DFT results

[scalar-relativistic r²SCAN] niobium–hafnium neutral-atom pair in isolation, Φ = V/VC, with VC the bare-nucleus Coulomb repulsion, lowest electronic state found (remark: not checked against measurements): V(r)/[Z₁Z₂e²/(4πε₀r)] at a separation of 0.8 Å = 0.0110, V(r)/[Z₁Z₂e²/(4πε₀r)] at a separation of 0.9 Å = 0.00744, V(r)/[Z₁Z₂e²/(4πε₀r)] at a separation of 1 Å = 0.00498
[HSE06 on r²SCAN geometries] a-InGaZnO4, H atom (of a hydroxyl; nearest O at 0.973 and 2.25 Å; its O has Zn at 1.93 Å (which has 4 O), In at 2.25 Å (5 O), In at 2.33 Å (4 O)) at interstitial H (charge -1; as a hydroxyl; nearest metals Zn at 2.4 Å, Ga at 2.6 Å, In at 2.6 Å, In at 2.9 Å and Zn at 3.2 Å) (remark: such values missed their lab check, which had only other elements; a learned potential made the glass; it may ionize in a larger cell; metals trap two of the electrons, and in HSE06 such forms are almost never as stable as charge +1; includes a lasting rearrangement of the glass): C_Q (e²qQ/h) of ²H = 0.277 MHz, asymmetry parameter η of the electric field gradient tensor = 0.04
[HSE06-D3(BJ)//r²SCAN+rVV10] H/Ge(111) at a coverage of one H on every top-layer Ge atom, etch step (*Ge)3GeH + HCl(g) → (*Ge)3GeCl + H2(g) (HCl replacing H), 1.25 nm² slab model (remark: not checked against measurements): adsorption energy ΔE_ads of the unreacted species (more negative = more strongly bound) = -0.18 eV, reaction energy from separated reactants to separated products = -0.70 eV, ΔE (separated reactants → adsorbed products) = -0.75 eV, desorption energy of the gas-phase product = 0.05 eV
[GGA-PBEsol] Mg occupying Mo sites at a symmetric tilt boundary in C11b MoSi2 (boundary plane (112), tilt axis [1-10]), 1.22 at/nm² of solute (remark: not checked against measurements): segregation energy relative to the equivalent site in bulk MoSi2 (negative if bound), most stable site = -1.32 eV